{"formula": "Bi3Ti5Zn", "sg": "P6_3/mcm", "xc": "r2SCAN meta-GGA", "mean atoms-in-molecules (AIM) charge on Ti [e]": 1.03, "mean atoms-in-molecules (AIM) charge on Zn [e]": -0.99, "mean atoms-in-molecules (AIM) charge on Bi [e]": -1.38}
{"formula": "Ti4Ni2In5", "sg": "P2/m", "xc": "r2SCAN meta-GGA", "mean atoms-in-molecules (AIM) charge on Ti [e]": 1.20, "mean atoms-in-molecules (AIM) charge on Ni [e]": -1.23, "mean atoms-in-molecules (AIM) charge on In [e]": -0.47}
{"formula": "Bi2HgNpO8", "sg": "Cmmm", "xc": "r2SCAN meta-GGA", "mean atoms-in-molecules (AIM) charge on Bi [e]": 2.17, "mean atoms-in-molecules (AIM) charge on Hg [e]": 1.10, "mean atoms-in-molecules (AIM) charge on Np [e]": 2.93, "mean atoms-in-molecules (AIM) charge on O [e]": -1.05}
{"formula": "Fe2IrO8Sr", "sg": "P-1", "xc": "r2SCAN+U", "mean atoms-in-molecules (AIM) charge on Sr [e]": 1.68, "mean atoms-in-molecules (AIM) charge on Fe [e]": 1.90, "mean atoms-in-molecules (AIM) charge on Ir [e]": 2.34, "mean atoms-in-molecules (AIM) charge on O [e]": -0.98}
{"formula": "At3CsMg", "sg": "P6_3/mmc", "xc": "r2SCAN+rVV10", "mean atoms-in-molecules (AIM) charge on Cs [e]": 0.83, "mean atoms-in-molecules (AIM) charge on Mg [e]": 1.65, "mean atoms-in-molecules (AIM) charge on At [e]": -0.83}
{"formula": "AlO7RbSe2", "sg": "R-3m", "xc": "r2SCAN meta-GGA", "mean atoms-in-molecules (AIM) charge on Rb [e]": 0.91, "mean atoms-in-molecules (AIM) charge on Al [e]": 2.61, "mean atoms-in-molecules (AIM) charge on Se [e]": 2.58, "mean atoms-in-molecules (AIM) charge on O [e]": -1.24}
{"formula": "Ca8Mn5O24Ti3", "sg": "P4/mmm", "xc": "r2SCAN+U", "mean atoms-in-molecules (AIM) charge on Ca [e]": 1.64, "mean atoms-in-molecules (AIM) charge on Mn [e]": 2.05, "mean atoms-in-molecules (AIM) charge on Ti [e]": 2.38, "mean atoms-in-molecules (AIM) charge on O [e]": -1.27}
{"formula": "Ag3Br2Cl6Nb", "sg": "C2/m", "xc": "r2SCAN+rVV10", "mean atoms-in-molecules (AIM) charge on Ag [e]": 0.60, "mean atoms-in-molecules (AIM) charge on Nb [e]": 2.37, "mean atoms-in-molecules (AIM) charge on Br [e]": -0.44, "mean atoms-in-molecules (AIM) charge on Cl [e]": -0.55}
{"formula": "Sr6Mg2N", "sg": "Fm-3m", "xc": "r2SCAN meta-GGA", "mean atoms-in-molecules (AIM) charge on Sr [e]": 1.11, "mean atoms-in-molecules (AIM) charge on Mg [e]": -2.07, "mean atoms-in-molecules (AIM) charge on N [e]": -2.05}
{"formula": "Sr2Pt3Al5", "sg": "Ibam", "xc": "r2SCAN meta-GGA", "mean atoms-in-molecules (AIM) charge on Sr [e]": 1.35, "mean atoms-in-molecules (AIM) charge on Pt [e]": -2.97, "mean atoms-in-molecules (AIM) charge on Al [e]": 1.24}
{"formula": "HfO6Sr4", "sg": "R-3c", "xc": "r2SCAN meta-GGA", "mean atoms-in-molecules (AIM) charge on Sr [e]": 1.57, "mean atoms-in-molecules (AIM) charge on Hf [e]": 2.57, "mean atoms-in-molecules (AIM) charge on O [e]": -1.47}
{"formula": "Au3Cs8I4", "sg": "C2/m", "xc": "r2SCAN+rVV10", "mean atoms-in-molecules (AIM) charge on Cs [e]": 0.76, "mean atoms-in-molecules (AIM) charge on Au [e]": -0.83, "mean atoms-in-molecules (AIM) charge on I [e]": -0.81}
{"formula": "CaGe2Mn2", "sg": "I4/mmm", "xc": "r2SCAN meta-GGA", "mean atoms-in-molecules (AIM) charge on Ca [e]": 1.41, "mean atoms-in-molecules (AIM) charge on Mn [e]": 0.46, "mean atoms-in-molecules (AIM) charge on Ge [e]": -1.16}
{"formula": "MgRh3Ge7", "sg": "R-3c", "xc": "r2SCAN meta-GGA", "mean atoms-in-molecules (AIM) charge on Mg [e]": 1.67, "mean atoms-in-molecules (AIM) charge on Rh [e]": -0.82, "mean atoms-in-molecules (AIM) charge on Ge [e]": 0.11}
{"formula": "BiIn2MnS6", "sg": "P2_1/m", "xc": "r2SCAN+rVV10", "mean atoms-in-molecules (AIM) charge on Bi [e]": 1.36, "mean atoms-in-molecules (AIM) charge on Mn [e]": 1.29, "mean atoms-in-molecules (AIM) charge on In [e]": 1.44, "mean atoms-in-molecules (AIM) charge on S [e]": -0.92}
{"formula": "In5Zn", "sg": "C2/m", "xc": "r2SCAN meta-GGA", "mean atoms-in-molecules (AIM) charge on Zn [e]": -0.08, "mean atoms-in-molecules (AIM) charge on In [e]": 0.02}
{"formula": "TiTaNb2", "sg": "P4/mmm", "xc": "r2SCAN meta-GGA", "mean atoms-in-molecules (AIM) charge on Ti [e]": 0.78, "mean atoms-in-molecules (AIM) charge on Ta [e]": -0.23, "mean atoms-in-molecules (AIM) charge on Nb [e]": -0.28}
{"formula": "Fe2Ge2Nd", "sg": "I4/mmm", "xc": "r2SCAN meta-GGA", "mean atoms-in-molecules (AIM) charge on Nd [e]": 1.50, "mean atoms-in-molecules (AIM) charge on Fe [e]": 0.19, "mean atoms-in-molecules (AIM) charge on Ge [e]": -0.94}
{"formula": "Ba5I4Tl", "sg": "I4/m", "xc": "r2SCAN+rVV10", "mean atoms-in-molecules (AIM) charge on Tl [e]": -2.20, "mean atoms-in-molecules (AIM) charge on Ba [e]": 1.22, "mean atoms-in-molecules (AIM) charge on I [e]": -0.97}
{"formula": "HfRuTi2", "sg": "P4/mmm", "xc": "r2SCAN meta-GGA", "mean atoms-in-molecules (AIM) charge on Hf [e]": -0.24, "mean atoms-in-molecules (AIM) charge on Ti [e]": 0.99, "mean atoms-in-molecules (AIM) charge on Ru [e]": -1.73}
{"formula": "Ge2NiRhSr2", "sg": "Ibam", "xc": "r2SCAN+rVV10", "mean atoms-in-molecules (AIM) charge on Sr [e]": 1.19, "mean atoms-in-molecules (AIM) charge on Ni [e]": -0.23, "mean atoms-in-molecules (AIM) charge on Rh [e]": -0.67, "mean atoms-in-molecules (AIM) charge on Ge [e]": -0.74}
{"formula": "Au2La8Ru", "sg": "C2/m", "xc": "r2SCAN meta-GGA", "mean atoms-in-molecules (AIM) charge on La [e]": 0.75, "mean atoms-in-molecules (AIM) charge on Ru [e]": -1.99, "mean atoms-in-molecules (AIM) charge on Au [e]": -2.02}
{"formula": "AlCl6Cs2K", "sg": "Fm-3m", "xc": "r2SCAN+rVV10", "mean atoms-in-molecules (AIM) charge on Cs [e]": 0.88, "mean atoms-in-molecules (AIM) charge on K [e]": 0.84, "mean atoms-in-molecules (AIM) charge on Al [e]": 2.48, "mean atoms-in-molecules (AIM) charge on Cl [e]": -0.85}
{"formula": "MoNi4Ru", "sg": "C2/m", "xc": "r2SCAN meta-GGA", "mean atoms-in-molecules (AIM) charge on Mo [e]": 0.78, "mean atoms-in-molecules (AIM) charge on Ni [e]": -0.14, "mean atoms-in-molecules (AIM) charge on Ru [e]": -0.22}